First-principles data

DD-PBE0 predicts that a single H₂O (molecular or dissociated into 2 OH) in a-GaZnO (Ga:Zn = 1:1) (at a site beside a void where it rests at charge 0 as two hydroxyls, with O bonded to Zn at 2.01 Å, Zn at 2.04 Å, Zn at 2.07 Å, and O bonded to Zn at 1.95 Å, Zn at 1.97 Å, Zn at 2.15 Å, Fermi level at the conduction band minimum, against water vapour) (remark: a learned potential made the glass; not checked against measurements, and a related check on crystals missed; without dispersion; one site in one model; includes a lasting rearrangement of the glass) has a formation energy (charge 0) of -1.49 eV.
optB88-vdW//rev-vdW-DF2 gives adsorbed SiH3SiH2 on the Si-terminated (10-12) surface of NbSi2 at a preadsorbed Si coverage of 13.7 atoms nm⁻² (1.53 nm² cell) (remark: the same calculation in rev-vdW-DF2 missed its lab check on clean surfaces; the layer has a lower arrangement that the search missed) a formation energy (against SiH4(g) and H2(g)) of -0.89 eV.